Calculations on a Ga atom (bonded to 4 O; 3.65 Å from the defect) at interstitial H (charge +1; as a hydroxyl; nearest metals Ga at 2.5 Å, In at 2.6 Å, Ga at 2.6 Å, Ga at 2.7 Å and In at 2.8 Å) in amorphous In-Ga oxide (In:Ga = 1:1) with DFT (r2SCAN) (remark: such values missed their lab check; a learned potential made the glass; includes a lasting rearrangement of the glass) yield a ⁷¹Ga C_Q of -8.2 MHz and a η_Q of 0.48.
Calculations on interstitial Ag in rhombohedral Bi2Te3 [R-3m] with DD-RSH-CAM + a hydrogenic model with r²SCAN's band mass (remark: a lower state may be missing; spin-orbit coupling matters here, and is left out; less sure for a partly filled d or f shell; this method missed its lab check) yield a (1+/0) donor level above the valence band of 0.70 eV and a donor ionization energy (1+/0) of 0.00 eV.
Calculations on the Zn_4 cluster supported on bare rutile TiO2(110) (lowest form found, unreacted with the surface) with r²SCAN+rVV10 (remark: this method missed its lab check; depends on the slab's thickness; the flat form isn't level) yield an island binding energy per atom with respect to well-separated adatoms (> 0 if bound) of 0.72 eV, an energy cost of splitting off one atom as an isolated adatom of 0.71 eV, a per-atom energy with the bulk metal as zero of 0.58 eV, an energy released per atom on forming the adsorbed cluster from free gas-phase atoms (positive if exothermic) of 1.11 eV and a fragmentation energy into adsorbed clusters of 2 and 2 atoms of 0.82 eV.
With r²SCAN+rVV10, we obtain for the reaction Co* + 2 F* + 2 SiCl4(g) → Co vacancy + CoCl2(g) + 2 SiFCl3(g) at a top Co atom (originally bonded to 5 F) on CoF2(110) (1.25 nm² cell) (remark: this method missed its lab check on which materials etch) an overall reaction energy per atom removed of 2.35 eV.
Calculations on CH3C(CH2)CH3* dissociation to CH3C(CH2)CH2* + H* on the HfN(100) surface exposing both Hf and N with optB88-vdW//rev-vdW-DF2 (remark: the same calculation in rev-vdW-DF2 missed its lab check) yield an activation barrier relative to the adsorbed reactant of 0.88 eV and an apparent activation energy relative to the gas-phase reactant of -0.22 eV.
Calculations on the nearest metal to an H on metal at interstitial H (charge -1) in amorphous In-Zn oxide (In:Zn = 1:3) with HSE06 ΔSCF on r²SCAN geometries (remark: not checked against measurements; a learned potential made the glass; without the cell's charged background, about 0.2 eV higher per unit of positive charge; some sites may ionize in a larger cell; some sites aren't minima in HSE06; some sites include a lasting rearrangement of the glass; most sites probably have a lower form) yield an average Zn 2p chemical shift at 26 zinc sites from the mean zinc binding energy in the defect-free film of 0.06 eV, a lowest Zn 2p chemical shift from the mean zinc binding energy in the defect-free film (26 sites where the atom is zinc) of -0.79 eV, a Zn 2p core-level binding energy shift relative to the Zn average in the defect-free film (maximum over 26 sites where the atom is Zn) of 0.39 eV, a Zn 2p core-level binding energy shift relative to the Zn average in the defect-free film, averaged over the 20 sites bonded to 3 O and 1 H of 0.15 eV and a Zn 2p core-level binding energy shift relative to the Zn average in the defect-free film, averaged over the 5 sites bonded to 4 O and 1 H of -0.22 eV.
With PBEsol on r²SCAN geometries, we obtain for Si-site Ge in orthorhombic dinickel silicide [Pnma] (remark: not checked against measurements) a defect formation energy of dissolved Ge, chemical potentials fixed by bulk Ge and bulk Si of 0.84 eV.
Calculations on initially bare α-MoO3(010), after adsorbing 5.4 HBr per nm² (1.29 nm² cell) with r²SCAN+rVV10 (remark: a rebuilt layer, which a real surface needn't reach; the slab may be too thin) yield a broken back-bond count per simulation cell of 7.
With DFT (r2SCAN), we obtain for InGaZnO4 (R3m) with Hf on 4% of the In sites (4.9×10²⁰ cm⁻³) (crystal with Ga and Zn in separate layers, periodic array of neutral dopants, at the undoped r2SCAN lattice, site symmetry 3m, no spin-orbit coupling) (remark: not checked against measurements; another form is close in energy, and other methods may prefer it) an avg. energy of the Hf d level in the CB (vs. VBM) of 5.01 eV, a Hf d-band minimum in the conduction band (relative to E_V) of 4.82 eV, a high-energy edge of the hafnium d level in the conduction band, measured from the top of the valence band of 5.40 eV, an occupancy of the Hf d level in the conduction band of 0.0 % and a Hf-projected weight of the Hf d resonance in the conduction band of 34 %.
With PBEsol on HSE06 geometries, we obtain for La-site Hf adjacent to a La vacancy in hexagonal lanthanum(III) oxide (charge -1, spin 1/2, about C1 symmetry, nucleus: La with 7 O at 2.36 to 2.86 Å, 2.86 Å from the atom with the most spin) (remark: this charge is never the stable one; not fully relaxed) an integrated spin magnetization in the atom's Voronoi volume of -0.007 electrons.
With RPBE on r²SCAN geometries, we obtain for Cd on Ti's site in RuTi [Pm-3m] (rich limits set by the pure elements or spontaneous vacancies, ignoring other compounds) (remark: not checked against measurements; may not be converged with the cell's size) a Cd impurity formation energy in the Ru-rich limit, referenced to bulk Cd of 0.53 eV and a Cd impurity formation energy in the Ti-rich limit, referenced to bulk Cd of 2.01 eV.
Calculations on Zr-site Y adjacent to a H interstitial in HZO [Pc] (polar orthorhombic phase, Hf and Zr in alternate (001) planes, charge -2, atom: O with 2 Hf at 2.06 to 2.32 Å, 1 Zr at 2.21 Å, 1 Y at 2.22 Å and 3 O at 2.41 to 2.59 Å, 2.2 Å from the defect) with HSE06 ΔSCF on r²SCAN geometries (remark: such values missed their lab check) yield an O 1s core-level shift relative to the same site in the perfect crystal of -0.46 eV and a ΔE_B(O 1s) relative to the perfect-crystal O site average of -0.70 eV.
With optB88-vdW//rev-vdW-DF2, we obtain for the reaction Ru(PhEt)(chd)* → Ru(cyclo[CH2CHCHCHCHCH])(PhEt)* + H* on Ru(10-15) precovered with 5.9 NH per nm² (1.69 nm² cell, PhEt: ethylbenzene, chd: 1,3-cyclohexadiene) (remark: the same calculation in rev-vdW-DF2 missed its lab check on clean surfaces' barriers; the barrier may be far too high, as the path may not begin at the reactant's lowest pose; the layer rearranges into a higher form than its reference, and a lower one may exist; the search may have missed a lower arrangement of the layer; the barrier may be too low, as DFT didn't follow the whole path) an apparent activation energy relative to the gas-phase reactant of -2.12 eV.
With hybrid DFT (HSE06), we obtain for an O vacancy in rutile germanium oxide [P42/mnm] (net spin 1 μB at charge +1 and 0 μB at charge 0) (remark: one charge is never the lowest (negative U); from an extrapolated curve; such barriers missed their lab check, and real ones can be far lower) a classical electron trapping barrier from configuration-coordinate potential energy curves, defect charge +1 before capture of 0.00 eV.
Calculations on the dissociation step *CCHCHCC → *CHCHC + *C2 on the (0001) facet of Ti5Si3 terminated by both Si and Ti with rev-vdW-DF2 (remark: the program warned about an electronic state) yield a stretched C–C distance of the dissociating bond in the transition state of 1.80 Å, a transition-state imaginary-mode wavenumber with immobile slab atoms, sign dropped of 171 1/cm and a ZPE correction to the forward barrier of -0.08 eV.
Calculations on the reaction SiH3Cl* → SiH2Cl* + H* on Co/Si-terminated CoSi(100) precovered with 8.5 Cl per nm² (1.17 nm² cell) with r²SCAN+rVV10//rev-vdW-DF2 (remark: the same calculation in rev-vdW-DF2 missed its lab check on clean surfaces' barriers; the surface itself rearranges; an adsorbed state may be short-lived; the slab's lower magnetic state isn't used) yield an activation barrier relative to the adsorbed reactant of 0.71 eV.
Calculations on B on Ga's site next to Ga on As's site in zinc-blende GaAs [F-43m] (in its lowest form at each charge) with hybrid DFT (HSE06) (remark: the spin is unsure) yield a relaxation volume in charge state 0 of -12.9 Å^3, a lowest (most negative or least positive) strain derivative of the formation energy among defect orientations, (001) biaxial tension, q = 0 of 29 meV/%, a (dE_f/dε_∥)_max over orientations, (001) biaxial strain, tension positive, q = 0 of 86 meV/%, a strain derivative of the defect formation energy for uniaxial stress along [110] (tensile strain positive), charge state 0, minimum over defect orientations of 12 meV/% and a strain derivative of the defect formation energy for uniaxial stress along [110] (tensile strain positive), charge state 0, maximum over defect orientations of 70 meV/%.
With ωB97X-D3(BJ), we obtain for the gas-phase reaction Ru(chd)(CO)2 + Si(OH)2(OSiH3)2 → RuH(OSi(OH)(OSiH3)2)(chd)(CO)2 (second reactant: a molecular model of a geminal silanol; surface modeled: silica; chd: 1,3-cyclohexadiene) (remark: the new group bends back onto the metal, which a surface may not allow) a reaction entropy change ΔS at 298 K and a pressure of 1 bar of -224.6 J/(mol K) and a zero-point vibrational energy contribution to the heat of reaction of 4.5 kJ mol⁻¹.
Calculations on Cr on Al's site in wurtzite AlN [P63mc] (net spin 2 μB at charge +1 and 3 μB at charge 0) with hybrid DFT (HSE06) (remark: the carrier changes its orbital on the way; such barriers missed their lab check, and real ones can be far lower) yield a Marcus electron-capture barrier, q = +1 of 1.39 eV, a hole capture barrier E_b (classical, CCD, initial charge state q = 0) of 0.91 eV and a Marcus barrier for valence-band hole capture by the 0 charge state of 0.72 eV.
Calculations on Si–O bond cleavage in Si(OH)2F-OSiH3 (a cluster model of SiO2) by H3PO4 in aqueous solution (1 further explicit water, etchant at 1 mol/L, associative path) with PBE0-D3(BJ)/SMD//B3LYP-D4 (remark: this method missed its lab check; in ωB97M-V/SMD it lies below a neighboring minimum, so is no barrier from that side) yield a Gibbs free energy of TS3 (Si-O bond cleavage) relative to the separated reactants at 25 °C of 51.8 kJ mol⁻¹.
With r²SCAN+rVV10 on rescaled rev-vdW-DF2 geometries, we obtain for Ta in place of one Ti atom 4.6 Å below the Si/Ti-terminated C54-TiSi2(131) surface (axes a < b < c) (remark: the same calculation in rev-vdW-DF2 missed its lab check on pure metals) a reaction energy ΔE for host + Ta(s) → Ta-substituted host + Ti(s) of 0.17 eV.
With DFT (PBEsol), we obtain for the band of the Ga-O stretch of O bonded to Ga and Si (one mode per cell) at the reacting site after the step O-SiH3* + H2O → O-SiH2(OH)* + H2 (earlier: SiH3(NiPr2) binds at O-H and loses NiPr2 as HNiPr2) on amorphous InGaZnO4 with 6.9 OH/nm² (1.2 nm² cell) (remark: not checked against measurements; one small patch, and a learned potential made the glass; the product may have lower forms; rough, from few k-points) an infrared intensity per cell, sum of the two in-plane polarizations of 28 km/mol.
Calculations on the reaction Cu(hfac)(vtms)(g) + 2 Al(CH3)3(g) → CuAl(s) + Al(hfac)(CH3)2(g) + vtms(g) + 1/2 CH3CCH(g) + 5/2 CH4(g) (hfac: hexafluoroacetylacetonate, vtms: vinyltrimethylsilane, SiC5H12) with CCSD(T) with measured sublimation enthalpies and rev-vdW-DF2's formation energy of the solid yield a ΔH_r at 298 K of -2.29 eV.
With r²SCAN+rVV10 with HSE06 band edges, we obtain for Mo-site Ce in 3R-molybdenum(IV) sulfide [R3m] (in the growth that favours it most, with chemical potentials relative to the elements of -6.04 eV for Ce and -2.77 eV for Mo) (remark: not checked against measurements) a defect formation energy at the valence band maximum (q = -1) of 4.50 eV, a defect formation energy at the valence band maximum (q = -2) of 5.02 eV, a defect formation energy at the valence band maximum (q = -3) of 6.81 eV and an energy of defect formation with the Fermi level at the gap centre of 3.60 eV.